DFT results

Crystal; Symmetry; Functional; Remark; Formation energy [eV/atom]; experiment
Al1 Na1 Te2; I-42d, #122; PET-MAD-S 1.6 (machine-learned potential); -; -0.85; -
C3 Hf4 N1; Cmmm, #65; DFT-r2SCAN; -; -1.39; -
Au1 Hf1 Mo1 Ti1; P4mm, #99; RPA@PBEsol; doubtful: it includes the strain energy of another functional's geometry; -0.33; -
CuGaCl4; I-4; DFT-r2SCAN; doubtful: it relaxed to a cell whose proportions differ from the given one's by over 8%; -1.10; -
Al7 As1 N2 P4; R3m, #160; r2SCAN+rVV10; -; -0.67; -
Hf1 O3 Ra1; Pm-3m, #221; DFT-r2SCAN; -; -3.57; -
Ge1 O4 Zr1; I-4m2, #119; DFT (LDA); doubtful: it includes the strain energy of another functional's geometry; -2.78; -
Mg1 O6 Te1 Ti1; P312, #149; DFT-PBEsol; -; -2.12; -
S2 Se1 Sr3; P-3m1, #164; DFT-HSE06; -; -2.29; -
Mg1 Mn4 Zr1; F-43m, #216; r2SCAN+rVV10; -; 0.24; -
Pb4 S2 Se1 Te1; C2/m, #12; DFT-r2SCAN; -; -0.62; -
Al1 Cs2 Sc1 Te4; C2, #5; r2SCAN+D3(BJ); -; -1.21; -
Ga1 Mo1 Ni2; P4/mmm, #123; DFT (LDA); -; -0.24; -
Mg2 Pb1 S3; P-3m1, #164; DFT-PBEsol; -; -1.14; -
As1 Ga3 In1 N3; Cm, #8; PET-OMAD-S (machine-learned potential); -; -0.24; -
C1 N2 Nb3 Ru1; Immm, #71; DFT-PBEsol; -; -0.71; -
Al1 Ga1 Te3; R32, #155; DFT-PBEsol; -; -0.23; -
CsCl-type LiTl; -; DFT-PBEsol; -; -0.26; formation enthalpy -53.6 kJ/mol, or -0.278 eV/atom (β-brass type, 298 K)
Al2 Co1 Cu1; Cmme, #67; r2SCAN+rVV10; doubtful: it includes the strain energy of another functional's geometry; -0.37; -
Cu1 Ga1 La1 Pd1; R3m, #160; DFT-HSE06; -; -0.67; -
Cl1 H2 I3 Y2; P3m1, #156; r2SCAN+D3(BJ); -; -1.71; -
As1 In4 N2 P1; Cm, #8; DFT-HSE06; -; 0.07; -
Pt2 Ru1 Zn3 Zr3; P-62m, #189; r2SCAN+SOC; -; -0.73; -
Pt7 Zn1; Fm-3m, #225; PET-OMat-S (machine-learned potential); -; -0.19; -